Crystal & System & Method & Remark & Result \\
\hline
amorphous oxide of In and Ga in the atomic ratio 1:5 & Ga atom (with a share of the trapped electrons; neighbours O at 1.97, 2.00, 2.08 and 2.10 Å; nearest metal Ga at 2.52 Å; 1.55 Å from the defect) at an O vacancy with one H 2.2 Å away (charge -1; as H on metal; the missing O was bonded to 3 Ga; the metals nearest to the vacant site are Ga at 1.5 Å, Ga at 1.6 Å, Ga at 2.2 Å, In at 3.2 Å and Ga at 3.4 Å) & LAK on r2SCAN geometries & such values missed their lab check; a learned potential made the glass; metals trap two of the electrons, and in HSE06 such forms are almost never as stable as charge +1 & ⁷¹Ga quadrupole coupling constant (C_Q) -13.7 MHz; η$_{Q}$ 0.52 \\
amorphous oxide of In and Ga in the atomic ratio 2:1 & Ga atom (bonded to 4 O; 2.08 Å from the defect) at an O vacancy (charge +2; the missing O was bonded to 2 In and 2 Ga; nearest metals In at 1.8 Å, Ga at 2.1 Å, In at 2.2 Å, Ga at 2.6 Å and Ga at 3.4 Å) & r2SCAN & such values missed their lab check; a learned potential made the glass; includes a lasting rearrangement of the glass; the sign means little, as η is near 1 & ⁷¹Ga quadrupole coupling constant (C_Q) 21.2 MHz; η$_{Q}$ 0.92 \\
amorphous In-Ga-Zn-O (In:Ga:Zn = 1:3:2) & Ga atom (bonded to 4 O; 3.48 Å from the defect) at interstitial H (charge -1; as H on metal; nearest metals In at 1.8 Å, In at 2.3 Å, Ga at 2.4 Å, Ga at 2.7 Å and Ga at 3.1 Å) & r2SCAN & such values missed their lab check; a learned potential made the glass; usually not the lowest form at this charge; includes a lasting rearrangement of the glass & ⁷¹Ga quadrupole coupling constant (C_Q) -12.4 MHz; η$_{Q}$ 0.49 \\
amorphous In-Ga-Zn-O (In:Ga:Zn = 1:2:1) & Ga atom (with a share of the trapped electrons; neighbours O at 1.95, 2.01 and 2.14 Å; nearest metal Zn at 2.51 Å; 1.68 Å from the defect) at an O vacancy (charge 0; the missing O was bonded to 1 In, 1 Ga and 1 Zn; nearest metals Ga at 1.7 Å, Zn at 1.7 Å, In at 2.9 Å, Ga at 3.1 Å and Ga at 3.2 Å) & r2SCAN & such values missed their lab check; a learned potential made the glass; includes a lasting rearrangement of the glass & ⁷¹Ga quadrupole coupling constant (C_Q) -33.6 MHz; η$_{Q}$ 0.73 \\
amorphous oxide of Ga and Zn in the atomic ratio 5:1 & Ga atom (bonded to 3 O; to 4 O without the defect; 1.77 Å from the defect) at an O vacancy (charge 0; the missing O was bonded to 3 Ga; nearest metals Ga at 1.5 Å, Ga at 1.8 Å, Ga at 2.4 Å, Zn at 3.2 Å and Ga at 3.5 Å) & r2SCAN & such values missed their lab check; a learned potential made the glass & ⁷¹Ga quadrupole coupling constant (C_Q) 16.1 MHz; η$_{Q}$ 0.87 \\
amorphous oxide of Ga and Zn in the atomic ratio 2:1 & Ga atom (bonded to 5 O; to 4 O without the defect; 3.92 Å from the defect) at an O vacancy with one H 2.5 Å away (charge -1; as H on metal; the missing O was bonded to 2 Ga and 2 Zn; the metals nearest to the vacant site are Zn at 1.6 Å, Ga at 2.1 Å, Ga at 2.2 Å, Zn at 2.4 Å and Ga at 3.6 Å) & LAK on r2SCAN geometries & such values missed their lab check; a learned potential made the glass; metals trap two of the electrons & ⁷¹Ga quadrupole coupling constant (C_Q) 13.2 MHz \\
amorphous oxide of Ga and Zn in the atomic ratio 1:2 & Ga atom (bonded to 4 O; 3.96 Å from the defect) at an O vacancy (charge 0; the missing O was bonded to 1 Ga and 2 Zn; nearest metals Ga at 1.5 Å, Zn at 1.5 Å, Zn at 2.1 Å, Ga at 3.2 Å and Zn at 3.4 Å) & HSE06 on r2SCAN geometries & such values missed their lab check; a learned potential made the glass & ⁷¹Ga quadrupole coupling constant (C_Q) -11.8 MHz \\
a-Ga$_{2}$O$_{3}$ & Ga atom (bonded to 4 O; 3.07 Å from the defect) at an O vacancy (charge 0; the missing O was bonded to 3 Ga; nearest metals Ga at 1.7 Å, Ga at 1.7 Å, Ga at 2.1 Å, Ga at 3.1 Å and Ga at 3.2 Å) & HSE06 on r2SCAN geometries & such values missed their lab check; a learned potential made the glass; the sign means little, as η is near 1 & ⁷¹Ga quadrupole coupling constant (C_Q) 21.8 MHz \\
amorphous In-Ga oxide (In:Ga = 1:1) & Ga atom (neighbours O at 1.85, 1.88, 1.94 and 1.95 Å; H at 1.77 Å; nearest metal Ga at 2.93 Å; 1.77 Å from the defect) at interstitial H (charge -1; as H on metal; nearest metals Ga at 1.8 Å, In at 2.1 Å, In at 2.3 Å, In at 3.0 Å and Ga at 3.3 Å) & LAK on r2SCAN geometries & such values missed their lab check; a learned potential made the glass; usually not the lowest form at this charge & ⁷¹Ga quadrupole coupling constant (C_Q) 18.4 MHz; η$_{Q}$ 0.69 \\
amorphous In-Ga-Zn-O (In:Ga:Zn = 3:2:1) & Ga atom (bonded to 4 O; 3.07 Å from the defect) at an O vacancy (charge +2; the missing O was bonded to 2 In, 1 Ga and 1 Zn; nearest metals In at 2.5 Å, Zn at 2.5 Å, In at 2.6 Å, Ga at 3.1 Å and Ga at 3.1 Å) & r2SCAN & such values missed their lab check; a learned potential made the glass & ⁷¹Ga quadrupole coupling constant (C_Q) 22.1 MHz; η$_{Q}$ 0.56 \\
amorphous oxide of Ga and Zn in the atomic ratio 1:1 & Ga atom (bonded to 4 O; 3.31 Å from the defect) at an O vacancy holding one H (charge -1; as H on metal; the missing O was bonded to 2 Ga and 1 Zn; nearest metals Ga at 1.2 Å, Ga at 1.7 Å, Zn at 2.7 Å, Ga at 3.5 Å and Zn at 3.6 Å) & HSE06 on r2SCAN geometries & such values missed their lab check; a learned potential made the glass; metals trap two of the electrons; the sign means little, as η is near 1 & ⁷¹Ga quadrupole coupling constant (C_Q) -14.8 MHz \\
amorphous In-Ga-Zn-O (In:Ga:Zn = 2:1:3) & Ga atom (bonded to 4 O; 3.18 Å from the defect) at an O vacancy (charge +2; the missing O was bonded to 1 Ga and 3 Zn; nearest metals Zn at 2.2 Å, Ga at 2.2 Å, Zn at 2.2 Å, Zn at 2.6 Å and Ga at 3.2 Å) & r2SCAN & such values missed their lab check; a learned potential made the glass; includes a lasting rearrangement of the glass & ⁷¹Ga quadrupole coupling constant (C_Q) 21.1 MHz; η$_{Q}$ 0.58 \\